First-principles data

rhombohedral NaFeF₄ [R-3, rhombohedral] by r2SCAN → magnetic moment per atom 0.00 μB per atom
monoclinic Rb₄RaAs₂ [P2₁/m, monoclinic] by r2SCAN+rVV10 → magnetic moment per atom 0.00 μB per atom